Calculations on an As dangling bond, one As, one Ga and one In backbond, near the Al2O3/In0.5Ga0.5As(001) interface with As-terminated In0.5Ga0.5As (1.4 Å into the In0.5Ga0.5As from interface 2, the lower As-terminated (001) face of In0.5Ga0.5As against Al2O3, total charge 0, reaction: among the atoms of As• + HF, a step that breaks As-H and forms As-H) with HSE06 (remark: one path at one site in one model; the dangling bond's spin starts on another atom; not checked against measurements) yield an EIS relative to neutral DB + HF(g) of -1.29 eV and a reaction energy from isolated reactants to isolated products of 2.02 eV.